First-principles data

HISS run on La₃Pt₄ (R3̄, No. 148), Pd_Pt (site 2 of 3), 1 in 16 finished: density of states within about 0.4 eV of the Fermi energy = 0.415 states/eV per atom
SevenNet-0 (machine-learned potential) run on RuIr8 (I4/mmm), (110) surface, 17.2 Å film finished: surface energy per unit area = 2.74 J m⁻²
hybrid DFT (HSE06) run on MgCd3SeTe3 (P3m1), neutral F interstitial, 32-atom cell, from the pure elements (remark: doubtful: it includes the strain energy of another functional's geometry) finished: defect formation enthalpy ΔHf = -2.33 eV
DFT (LDA) run on ZrNiBi (Cmcm, No. 63), freestanding sheet, 2 layers finished: workfunction = 4.48 eV